Computed values

Compound, Symmetry, System, Functional, Remark, Result
RbNaZn2P2, Pmma, -, r²SCAN+rVV10, -, "lowest optical vibration 32 cm⁻¹; highest vibration at Γ, with the longitudinal shift 385 cm⁻¹; frequency of Na in step with its own copies 105 cm⁻¹"
RbNaMo3O10, Pnma, -, HSE, -, calculated band gap 4.30 eV
YAlSi3, Imma, "wavelength: 300, thickness: 10", "PBEsol, from the optical spectrum", -, plasma energy of the free electrons 5.93 eV
VReO6, P4mm, -, r²SCAN, -, density 5.09 g/cm³; energy above competing phases 37 meV/atom; cohesive energy 5.63 eV/atom
AgInSiTe4, I-4, -, HSE, -, calculated least direct gap 1.86 eV
Au3Cd, Pm-3m, -, r²SCAN, -, energy of formation -0.15 eV/atom
Ag44O15, P-42m, "wavelength: 555, thickness: 200", r²SCAN, -, yellowness b* -10; chroma C* 20; share of sunlight that a flat surface absorbs 59 %; transmittance of daylight through a film 200 nm thick 6 %; width of the hyperbolic range of photon energy 0.36 eV; contrast of the reflectance between polarisations at 555 nm 3 points
K4TiSe4, Pnma, -, "r²SCAN+rVV10 with independent particles and HSE06's gap, where absorption reaches 1 per μm", "by direct transitions alone, 0.10 eV above the indirect gap", photon energy at which absorption reaches 1 per μm 3.27 eV
LiIr2Si, Fm-3m, -, anisotropic Eliashberg theory in r²SCAN, -, superconducting temperature by anisotropic Eliashberg theory in r2SCAN 0.0 K
NaTcO4 (sodium technetate(VII)), P4/nbm, -, r²SCAN, -, volume 16.5 Å³/atom
BaZnF4 (barium zinc fluoride), I41/a, temperature: 300, "Boltzmann equation in PET-MAD, on a structure that the potential relaxed and DFT didn't", -, "mean width of the phonons, as a share of their frequency, at 300 K by the Boltzmann equation in a learned potential 9.1 %"
K2Mg8Cd9, R-3m, -, r²SCAN, -, net moment 0.00 μB/atom